At the ωB97M-V//r2SCAN+rVV10 level, the reaction O-H* + BCl3 → O-BCl2* + HCl (first ligand exchange) on non-crystalline SiO$_2$ with 4.1 surface OH per nm² (1.45 nm² cell) (remark: r2SCAN+rVV10 missed its lab check on barriers; one patch of a glass that a learned potential made) shows an activation barrier (from the adsorbed state) of 0.37 eV, a transition-state energy (relative to the separated reactants) of -0.43 eV, a reverse barrier (from an intermediate) of 0.42 eV and an overall barrier (largest rise from any state to a later one, desorption included) of 0.37 eV.

According to RPBE//r2SCAN+rVV10, the etch step (*Si)2(*SiCl)SiCl → the surface without it + SiCl2(g) (SiCl2 leaving, with its neighbour's Cl) on Si(100)(2×1)-Cl, one Cl atop each dimer atom (1.18 nm² cell) (remark: r2SCAN+rVV10 missed its lab check on barriers; for the first to leave a perfect terrace) has an activation barrier of 4.40 eV and a reverse barrier (from the adsorbed products) of -0.01 eV.